trigonal S4SnTi (P-3m1) by PBE+D3(BJ) -> second-order elastic constant C33 39.37 GPa, second-order elastic constant C44 11.77 GPa, Voigt-Reuss-Hill Poisson ratio ν_VRH 0.232